Computed values

1. Ag2HgSiSe2Te2 (space group Pm), -3.6% uniaxial strain along [001]: M06-SX calculated lowest direct band-gap energy E_dir 0.681 eV